Computed values

Crystal & System & Theory & Remark & Core-level As 3d5/2 binding energy (from the vacuum level of the adsorbate-free surface, calibrated to one measured line) [eV] \\
\hline
pristine GaAs(110) & surface As atom (bonded to 3 Ga, and to Al of the adsorbate; 0.1 Å below the adsorbate-free surface's top heavy atom; one of 2 alike) beside the adsorbed product of the step AlMe3 → AlMe2* + Me*, θ = 0.74 nm⁻² & r2SCAN ΔSCF on r2SCAN+rVV10 geometries & its lab check passed, but had no case like this; its calibration, in a metal, may not carry over; the product may have lower forms & 45.61 \\
pristine InAs(110) & surface As atom (bonded to H and 3 In; 0.4 Å below the adsorbate-free surface's top heavy atom) beside the adsorbed product of the step H2O → OH* + H* (H2O dissociates at a bond to H), θ = 0.64 nm⁻² & HSE06 ΔSCF on r2SCAN+rVV10 geometries & its lab check passed, but had no case like this; its calibration, in a metal, may not carry over; the product may have lower forms & 45.98 \\